[revTPSS] MgCo8Al7 in Pm-3m: magnetization M = 0.0 μ_B/atom
[r²SCAN] monoclinic KCuHfTeSe2 in C2/m: magnetization M = 0.0 μ_B/atom
[HSE] monoclinic LiMgNiZn3 in C2: magnetization M = 0.0 μ_B/atom
[r²SCAN] tetragonal Y5Ni2Br2 in I4/mcm: magnetization M = 0.0 μ_B/atom
[r²SCAN] tetragonal LiTiAl6 in P4/mmm: magnetization M = 0.0 μ_B/atom
[r²SCAN] monoclinic ReGe2 in C2/m: magnetization M = 0.0 μ_B/atom
[r2SCAN+D4] monoclinic Bi(TeO3)I in P21/c: magnetization M = 0.0 μ_B/atom
[r2SCANh] trigonal Li2Ni5O6 in P-3m1 (remark: the magnetic order is undecided): magnetization M = 0.0 μ_B/atom
[r²SCAN] triclinic BaPbAl4O2(BO3)4 in P-1: magnetization M = 0.0 μ_B/atom
[r2SCAN+U] ilmenite cadmium titanate in R-3: magnetization M = 0.0 μ_B/atom
[r²SCAN] tetragonal SrLaPSe in P4/mmm: magnetization M = 0.0 μ_B/atom
[r²SCAN] orthorhombic SnGe2 in Cmcm: magnetization M = 0.0 μ_B/atom
[r2SCAN+rVV10] orthorhombic CsSiF5 in P212121: magnetization M = 0.0 μ_B/atom
[r²SCAN] rhombohedral CsNb3O6 in R-3: magnetization M = 0.0 μ_B/atom
[r2SCAN+U+rVV10] triclinic AgNiF6 in P-1: magnetization M = 0.0 μ_B/atom
[r²SCAN] cubic Er2CdS4 in Fd-3m (remark: 4f moments left out): magnetization M = 0.0 μ_B/atom